formula	symmetry	case	method	remark	result
a-In-Ga-O (cation ratio In:Ga = 3:1)	-	O atom (neighbours In at 2.04 Å (which has 6 O), In at 2.09 Å (5 O), In at 2.13 Å (6 O); 3.0 Å from the defect) at an O vacancy (charge +1; the missing O was bonded to 1 In and 2 Ga; nearest metals Ga at 1.7 Å, Ga at 2.2 Å, In at 2.2 Å, In at 3.2 Å and Ga at 3.2 Å)	LAK on r2SCAN geometries	a learned potential made the glass; this form is never the stable one in HSE06	s contribution to the local spin moment in the PAW sphere 0.004 electrons; p-orbital spin population in the atom's PAW sphere 0.049 electrons
Au-doped Cu(100) with 0.25 ML Au substituted in the surface layer	-	-	r2SCAN+rVV10	the added element's arrangement is assumed	Au d-band center relative to EF, topmost layer -4.26 eV; Cu d-band center relative to EF, topmost layer -2.52 eV
the gas-phase dissociation In(OMe)2 → In(OMe) + OCH3	-	-	CCSD(T)//ωB97X-D3(BJ)	not checked against measurements	dissociation energy at 0 K 1.12 eV
α-quartz silicon dioxide	-	Si-site Y, charge +1, spin 1, about C1 symmetry, nucleus: Si with 4 O at 1.60 to 1.66 Å, 1.66 Å from the atom with the most spin	hybrid DFT (HSE06)	a lower, rearranged state exists; the isotropic part lacks core polarization	²⁹Si Fermi contact term 18.5 MHz; ²⁹Si dipolar hyperfine coupling T (A∥ = a_iso + 2T) 0.64 MHz
m-hafnium dioxide	-	complex formed by an interstitial H atom and Hf-site La, net magnetization 0 μB (q = 0), 1 μB (q = -1)	HISS	one charge is never the lowest (negative U); such values missed their lab check	ΔE_rel at q = 0, initial geometry q = -1 1.10 eV; S (q = 0, from the q = -1 geometry) 27; effective mode energy in charge state 0, one-dimensional 0/-1 configuration coordinate 34 meV; effective mode energy in charge state -1, one-dimensional 0/-1 configuration coordinate 31 meV
amorphous multicomponent oxide with In, Ga and Zn cations in a mole ratio of 3:1:2	-	O atom (bonded to 1 In, 1 Ga and 1 Zn at 1.89 to 2.10 Å) (the lower in coupling of 2 such), defect-free, melt-quenched sample 5	DFT (r2SCAN)	such values missed their lab check; a learned potential made the glass	¹⁷O QCC (C_Q) -4.24 MHz; asymmetry parameter of the nuclear quadrupole interaction 0.34
bare Mo(110)	-	full inhibitor layer of benzoic acid (bound by PhCOOH → C7H5O2* + ½ H2), 1.54 nm² cell, 2.0 molecules per nm²	r2SCAN+rVV10	-	work function Φ 3.89 eV
the reaction AlH(N(CH3)2)2* → Al(N(CH3)2)2* + H* on Al/Rh-terminated RhAl(110)	-	-	harmonic transition-state theory on rev-vdW-DF2	this method missed its lab check on barriers	lg(k_fwd/s⁻¹) at 200 °C 12.7; lg(k_fwd/s⁻¹) at 300 °C 13.0; lg(k_fwd/s⁻¹) at 400 °C 13.1; lg(k_rev/s⁻¹) at 300 °C, site-normalised, unit coverages 13.1; log10 of the reaction probability per incident gas molecule at 300 °C 0.0
gaseous MgCp(NCO)	-	name: (cyclopentadienyl)(isocyanato)magnesium	ωB97M-V//ωB97X-D3(BJ)	-	C 2p component of the MO emptied upon vertical ionization 94 %; root-mean-square radius of the orbital emptied on vertical ionisation 1.9 Å
gaseous N2O	-	name: nitrous oxide	binary-encounter-Bethe (BEB) theory on Hartree-Fock orbitals with an ωB97M-V threshold	not checked against measurements	total electron-impact ionization cross section at 200 eV 3.49 Å²; total electron-impact ionization cross section at 500 eV 2.22 Å²; total electron-impact ionization cross section at 1000 eV 1.39 Å²
aqueous conversion of [Fe(NH3)5(H2O)]²⁺ (octahedral, quintet) to [Fe(NH3)5(H2O)]²⁺ (octahedral, singlet)	-	-	PBE0-D3(BJ)/SMD//B3LYP-D4 with no outer waters	not checked against measurements	standard Gibbs free energy change at 25 °C 95.1 kJ mol⁻¹
B at the Rh(111)/TaN(0001) coincidence interface with N-terminated WC-type TaN	-	Γ = 1/1.00 atoms/nm², 16:13 interface supercell, twisted by 13.9°, TaN lattice strained 1.5% and 1.5%	DFT (r2SCAN)	this method missed its lab check; an idealized interface, with no sites tried inside the TaN; the host has moments that may be an artifact; the fracture surfaces are metastable	Δ(2γ_int) per solute atom in the Rice-Wang model, solute on the Rh fracture surface (negative = embrittling) -0.08 eV; change in ideal work of separation per area, solute remaining on the Rh surface -0.01 J m⁻²
free pair of neutral titanium and cadmium atoms	-	lowest-energy state found, with respect to the isolated atoms	scalar-relativistic CCSD(T)	not checked against measurements	pair potential V(r) at r = 0.7 Å 575.7 eV; pair potential V(r) at r = 0.8 Å 343.0 eV; pair potential V(r) at r = 0.9 Å 214.9 eV; pair potential V(r) at r = 1 Å 139.6 eV; pair potential V(r) at r = 1.1 Å 92.76 eV; pair potential V(r) at r = 1.2 Å 62.52 eV
reaction star-C4* → CCC* + C* on Co/Si-terminated CoSi(100)	-	star-C4: three bare carbon atoms around a fourth	r2SCAN+rVV10//rev-vdW-DF2	not checked against measurements; the surface itself rearranges; the slab's lower magnetic state isn't used	reaction energy at infinite separation of the adsorbed species 0.16 eV
amorphous InGaZnO4 of low density (5.53 g/cm³)	-	O atom (bonded to 2 In, 1 Ga and 1 Zn at 1.92 to 2.18 Å), defect-free, quenched sample 2	HSE06 on r2SCAN geometries	such values missed their lab check; a learned potential made the glass	¹⁷O QCC (C_Q) -2.60 MHz
amorphous Si3N4 with 4.3 NH2 and 4.3 NH per nm²	-	reaction Mo(CO)6 → Mo(CO)5* + CO at a full inhibitor layer of 1,2,4-triazole (bound by triazole + NH2* → C2H2N3* + NH3; 3.4 per nm²), less one molecule per cell,, 1.16 nm² cell	HSE06-D3(BJ)//r2SCAN+rVV10	not checked against measurements; its edge-sharing tetrahedra may be unusually reactive; one patch of a glass that a learned potential made; the slab has a lower form	ETS relative to the separated reactants 0.85 eV; activation energy Ea referenced to the adsorbed state 1.63 eV; shift of the transition-state energy by the inhibitor, inhibited less uninhibited surface, each at its best site 0.36 eV; reaction energy to the adsorbed products, relative to the separated reactants 0.13 eV; reaction energy to the fully separated products, referenced to the separated reactants 0.25 eV
the third intermediate in the aqueous cleavage of the Si-H bond of Si(SiH3)(NH2)(OH)-H (a cluster model of silicon with nitrogen) by F⁻	-	3 further explicit waters, etchant at 1 mol/L, associative path; at this point: adduct	B3LYP-D4/C-PCM	-	silicon–hydrogen separation along the bond to the leaving group 1.532 Å; new Si–F bond length 1.772 Å; ∠(new bond, bond to LG) 90 degrees
Si0.5Ge0.5(100), with OH on each dimer's Si and H on its Ge, on alternate sides of the row, after replacing 0.8 OH per nm² by F	-	surface area of 1.23 nm² per cell	r2SCAN+rVV10	one random arrangement of the alloy	mean Bader charge of added F bonded to 1 Si -0.89 e; mean bonded F-Si interatomic distance, added F attached to 1 Si 1.614 Å
ligand substitution reaction [In(NH3)3(H2O)3]³⁺ + NH3 → [In(NH3)4(H2O)2]³⁺ + H2O in water	-	-	r2SCAN-D4/SMD//B3LYP-D4 with no outer waters	the same calculation in ωB97M-V/SMD missed its lab check; the method's mean absolute error on like measurements is 8.8 log units	log10 of the association constant at 25 °C 6.3
pentatungsten trisilicide	I4/mcm, tetragonal	off-center N on the Si site, Si site with multiplicity 4 and Wyckoff letter a	DFT (r2SCAN)	-	relaxation volume V_rel calculated with a supercell of 192 lattice sites 0.9 Å³; distance from the point-defect atom to the closest tungsten atom 2.00 Å; Δr(N), displacement of the defect atom from the site centre 1.18 Å; Bader charge on the N point-defect atom -1.41 e
gaseous RuMe2	-	name: dimethylruthenium	ωB97M-V//ωB97X-D3(BJ)	a ground state's spin is unsure	Ru 5s weight in the excess-electron MO of the relaxed anion 46 %; Ru 4d weight in the excess-electron MO of the relaxed anion 44 %; C 2p weight in the excess-electron MO of the relaxed anion 10 %; root-mean-square (RMS) radius of the orbital occupied by the extra electron in the geometry-optimized anion 1.8 Å
bare monoclinic ZrO2(-111)	-	C atom (bonded to 2 H, N and C, and to Zr of the surface) of intact adsorbed Hf(NEtMe)4, coverage 0.75 per nm²	r2SCAN ΔSCF on r2SCAN+rVV10 geometries	not checked against measurements	ΔBE(C 1s) vs. gas-phase TEMAHf (reference C bonded to 2 H, N and C) -0.11 eV; initial-state part of the C 1s shift (relative to C bonded to 2 H, N and C in gaseous Hf(NEtMe)4) 1.33 eV; final-state (screening) part of the C 1s shift (relative to C bonded to 2 H, N and C in gaseous Hf(NEtMe)4) -1.44 eV
the second transition state in the aqueous oxidation of the Si-Si bond of Si(SiH3)(CH3)(OH)-SiH3 (a cluster model of silicon with carbon) by HO2⁻	-	3 further explicit waters, etchant at 1 mol/L, multistep oxidation; at this point: Si-O forms, Si-Si breaks, O-O breaks and H transfer	B3LYP-D4/C-PCM	-	internuclear distance of the scissile Si–Si bond to the leaving group 2.491 Å; absolute value of the imaginary frequency 232 cm^-1
CH2 adsorbed on the hydroxylated anatase TiO2 (001) surface (4.7 terminal OH nm⁻²)	-	molecular adsorbate, areal density 0.78 nm⁻²	r2SCAN+rVV10	the real surface's reconstruction is left out; at best metastable, as a reacted form is lower in r2SCAN+rVV10	Bader net charge on the adsorbed molecule or its fragments 0.24 e; VL shift upon adsorption -0.27 eV; size of the Hirshfeld-partitioned spin moment on the adsorbed species 0.00 μB